Computed values

At the LDA on r²SCAN geometries level, the γ-line for a rigid shift of 1/6[11-2] on the (111) plane of cubic CdTe [F-43m, #216] (glide set, ε_∥ = +2% (biaxial, in the slip plane, tension positive)) (remark: not checked against measurements) shows a γ_us (normal relaxation only) of 557 mJ/m² and a γ-surface energy at the full slip vector, atoms relaxed only perpendicular to the slip plane of 19.2 mJ/m². According to HSE, a W interstitial defect in monoclinic HfO2 [P2_1/c, #14] (chemical potentials referenced to the elemental phases) (remark: a lower state may be missing; an unsure finite-size correction; a hybrid suits this metal reservoir poorly; not checked against measurements) has an energy of formation for net charge +6 with the electron chemical potential at the VBM of -8.68 eV. According to r²SCAN, cubic Mo [Im-3m, #229] (uniaxial tension along [100] superimposed on a constant hydrostatic tensile stress of 2 GPa, other stress components relaxed, stress and strain relative to the hydrostatic state) has a transverse strain perpendicular to the loading direction and to [010] at 15% tensile strain of -4.1 %. At the DLPNO-CCSD(T)/CBS//B3LYP-D4 plus ωB97M-V/SMD solvation level, the aqueous cleavage of the Si-F bond of SiH2(SiH3)-F (a cluster model of silicon after a halogen's etch) by water (helped by HF) (3 further explicit waters, etchant at 1 mol/L, associative path) (remark: this method missed its lab check; no saddle was found, so a constrained structure stands in for it) shows a first transition-state free energy referenced to the reactants at infinite separation (silicon–oxygen bond formation, 25 °C) of 39.1 kJ mol⁻¹.